DFT results

Task: estimate the DFT-PBEsol result for a (0001)-oriented TiCo3 surface (R-3m, No. 166) (6.1 Å thick film).
Answer: electron work function 4.9 eV

Q: What does PET-OMat-S (machine-learned potential) give for a (110)-oriented CrRh2 surface (I4/mmm, No. 139) (9.4 Å thick film)?
A: The specific surface energy is 2.6 J m-2.